Task: estimate the DFT-LDA result for SO₂ (space group I4₁/amd) (remark: doubtful: it includes the strain energy of another functional's geometry).
Answer: energy relative to the Aea2 phase 857.0 meV per atom